DFT results

monoclinic Mg4 Se3 Te1 (Cm), uniaxial strain ε = -0.5% along [010]; r²SCAN (remark: without LO-TO splitting); maximum zone-center phonon frequency (no LO-TO splitting) 310 cm⁻¹
GeSi5C2 (Pmm2); AM05; volume 15 A^3/atom